Calculated properties

| Formula | Space group | Case | Theory | Electron band mass [m₀] |
|---|---|---|---|---|
| Ga₄ZnCdO₈ | C2/m | +1% biaxial strain in the (001) plane | PBE | 0.18 |